Ba3FeTa2O9 (P-3m1), neutral O vacancy (next to 2 Ta), 30-atom cell, from the pure elements by optB88-vdW (remark: doubtful: it includes the strain energy of another functional's geometry) → energy of formation 6.70 eV
Hg<sub>3</sub>As<sub>2</sub>Cl<sub>2</sub> (P-1, #2), V<sub>As</sub><sup>×</sup> center, supercell size: 35 atoms, reference: pure elements by r2SCAN+D3(BJ) → energy of formation 1.30 eV
BiSb<sub>3</sub>SeTe<sub>5</sub>, freestanding sheet by PBEsol+D3 (remark: doubtful) → valence band maximum below the vacuum level 5.11 eV
HgSnS(010) surface (P2<sub>1</sub>/m, #11), slab thickness = 9.9 Å by PBEsol → valence band maximum below the vacuum level 4.25 eV